DFT results

Compound; Symmetry; Method; Result
Nb3Mo3IrAl; R3; HSE06 hybrid DFT; volume 16.0 Å³/atom
Rb2SrCd2S4; C2/m; r²SCAN+D3(BJ); volume 28.2 Å³/atom
Al2Sc2Zr; I4/mmm; HSE06 hybrid DFT; formation energy -0.17 eV/atom
Ca2ZnNAs; P21/m; DD-RSH-CAM; computed band gap 1.70 eV